{"compound": "Hf6Sn2As", "space_group": "P-62m", "method": "DFT (r2SCAN)", "N_5d(E_F) of Hf in states/(eV·Hf atom)": 0.40, "N_5s(E_F) of Sn in states/(eV·Sn atom)": 0.003, "N_5p(E_F) of Sn in states/(eV·Sn atom)": 0.091, "N_4s(E_F) of As in states/(eV·As atom)": 0.008, "N_4p(E_F) of As in states/(eV·As atom)": 0.022}
{"compound": "cubic B1 Ba2 Cl1 N2", "space_group": "No. 214", "method": "DFT (r2SCAN)", "n(Cl 3p) per atom summed over filled states": 5.8, "VBM-referenced center of mass of the occupied Cl 3p partial DOS [eV]": -2.99}
{"compound": "dimorphite (tetraarsenic trisulfide)", "space_group": "No. 62", "method": "r2SCAN+rVV10 shifted to the HSE06 gap", "long-wavelength refractive index": 2.59, "optical permittivity ε_opt": 6.71, "refractive index n (λ = 589 nm)": 2.79, "long-wavelength birefringence": 0.059, "Δn(589 nm)": 0.057, "optical absorption edge at 1 μm⁻¹ (direct transitions only) [eV]": 3.08}
{"compound": "tetragonal Ag1 Al1 Sn2 Sr1", "space_group": "No. 119", "method": "DFT (r2SCAN)", "Ag–Sn nearest-neighbor distance [Å]": 2.79, "Al–Sn nearest-neighbor distance [Å]": 2.79, "Sr–Sn nearest-neighbor distance [Å]": 3.62}
{"compound": "tetragonal Ca1 Ga2 Sn1", "space_group": "No. 123", "method": "DFT (r2SCAN)", "remark": "metallic, and in good metals electrons carry most of the heat", "Pugh's ratio B/G": 2.42, "longitudinal elastic wave velocity (v_l) [km/s]": 3.71, "shear-wave speed c_s [km/s]": 1.92, "Debye sound velocity v_D [km/s]": 2.15, "Debye temperature θ_D [K]": 228, "κ_L,min [W/m-K]": 0.53}
{"compound": "tetragonal Bi1 Ge1 Pd6", "space_group": "No. 123", "method": "DFT (r2SCAN)", "V_zz at the Ge nucleus [×10²¹ V/m²]": -2.07, "EFG asymmetry parameter η at the Ge site": 0.00, "Ge quadrupolar coupling magnitude [MHz]": 9.80, "frequency of the uppermost Ge NQR line [MHz]": 1.63, "V_zz at the Bi nucleus [×10²¹ V/m²]": 13.6, "EFG asymmetry parameter η at the Bi site": 0.00}
{"compound": "orthorhombic Ni1 Y6 Zn5", "space_group": "No. 65", "method": "DFT (r2SCAN)", "imaginary dielectric function ε_2 (interband only) at 3 eV": 12, "imaginary dielectric function ε_2 (interband only) at 5 eV": 5.0}
{"compound": "La8Ir4Ag", "space_group": "C2/m", "method": "DFT (r2SCAN)", "Drude plasma frequency [eV]": 2.09, "rms Fermi velocity ⟨v_F²⟩^(1/2) [×10⁵ m/s]": 2.70, "ρλ [×10⁻¹⁶ Ω m²]": 32.6, "plasma frequency along the direction where it is lowest [eV]": 1.90, "maximum plasma energy ħω_p [eV]": 2.24, "product of resistivity and electron mean free path along the most favourable axis [×10⁻¹⁶ Ω m²]": 30.3}
{"compound": "monoclinic F10 I6 Rb6 Sn5", "space_group": "No. 12", "method": "r2SCAN+rVV10", "n(I 5p) per atom summed over filled states": 5.4, "VBM-referenced center of mass of the occupied I 5p partial DOS [eV]": -1.90, "n(F 2p) per atom summed over filled states": 5.7, "VBM-referenced center of mass of the occupied F 2p partial DOS [eV]": -4.74}
{"compound": "FePd4PtP", "space_group": "P4/mmm", "method": "DFT (r2SCAN)", "atomic volume [Å3/atom]": 14.7}
{"compound": "rhombohedral Au3 K2 P2 Rb1", "space_group": "No. 166", "method": "r2SCAN+rVV10", "Au–P nearest-neighbor distance [Å]": 2.40, "K–P nearest-neighbor distance [Å]": 3.22, "Rb–Au nearest-neighbor distance [Å]": 3.73}
{"compound": "cubic Ba4 Bi3 O12 Y1", "space_group": "No. 229", "method": "hybrid DFT (HSE06)", "theoretical fundamental gap including spin–orbit effects [eV]": 0.00}
{"compound": "MgRh2Sb", "space_group": "Fm-3m", "method": "DFT (r2SCAN)", "saturation magnetization [T]": 0.15, "degree of spin polarisation at the Fermi energy [%]": 2}
{"compound": "monoclinic Au2 Cu1 In1 O6", "space_group": "No. 15", "method": "r2SCAN+U+rVV10", "average Cu Bader charge [e]": 1.27, "average Au Bader charge [e]": 1.22, "average In Bader charge [e]": 1.97, "average O Bader charge [e]": -0.95}
{"compound": "tetragonal Al2 Au1 Pt1 Sr1", "space_group": "No. 129", "method": "DFT (r2SCAN)", "bulk modulus [GPa]": 94}
{"compound": "monoclinic Ca1 Ga1 Mn1 O5 Sr1", "space_group": "No. 5", "method": "r2SCAN+U", "m_e* along c [m_e]": 0.38, "b-axis electron effective mass [m_e]": 0.45}
{"compound": "orthorhombic Ba7 O2 Sn3", "space_group": "No. 65", "method": "DFT (r2SCAN)", "electronic density of states at the Fermi level N(E_F) [per eV per atom]": 0.21}
{"compound": "orthorhombic Au2 In8 Pt3", "space_group": "No. 65", "method": "DFT (r2SCAN)", "n(Pt 5d) per atom summed over filled states": 9.1, "platinum 5d band centre (filled states only, Fermi level at zero) [eV]": -3.54, "n(Au 5d) per atom summed over filled states": 9.6, "gold 5d band centre (filled states only, Fermi level at zero) [eV]": -5.47, "n(In 5s) per atom summed over filled states": 1.1, "indium 5s band centre (filled states only, Fermi level at zero) [eV]": -6.10}
{"compound": "Sc2Ag", "space_group": "Cmcm", "method": "DFT (r2SCAN)", "V_zz at the Ag nucleus [×10²¹ V/m²]": -2.96, "EFG asymmetry parameter η at the Ag site": 0.56}
{"compound": "CaPdIn4", "space_group": "Pmma", "method": "DFT (r2SCAN)", "ħω_p (intraband, unscreened) [eV]": 4.49, "minimum unscreened plasma energy over polarizations [eV]": 4.06, "position of the lowest plasmon resonance [eV]": 11.95, "plasmonic quality factor −ε_1/ε_2 at 633 nm": 0.66, "solar absorptance of an opaque sample [%]": 31, "visible light transmission (VLT) through a 10 nm film [%]": 17}
{"compound": "monoclinic CrCl2 (chromium dichloride)", "space_group": "No. 14", "method": "r2SCAN+U", "electron effective mass along a direction 2° from [100] [m_e]": 1.3, "b-axis electron effective mass [m_e]": 7.8, "electron effective mass along a direction 2° from the reciprocal axis c* [m_e]": 9.4}
{"compound": "orthorhombic Pd3 Rb2 S4", "space_group": "No. 69", "method": "r2SCAN shifted to the HSE06 gap", "theoretical absorption onset relative to the band gap [eV]": 0.15, "optical absorption edge at 10 μm⁻¹ (direct transitions only) [eV]": 2.71, "optical absorption coefficient for vertical transitions at a wavelength of 589 nm [per μm]": 0.00, "theoretical maximum power conversion efficiency of a 0.5 μm thick solar cell from direct absorption [%]": 14.2}
{"compound": "monoclinic Au9 Pd3 Y1", "space_group": "No. 12", "method": "DFT (r2SCAN)", "atomic volume [Å3/atom]": 18.4}
{"compound": "triclinic Al3 B1 Ca4 Cr1 O14 Si1", "space_group": "No. 1", "method": "r2SCAN+U", "saturation magnetization [T]": 0.080}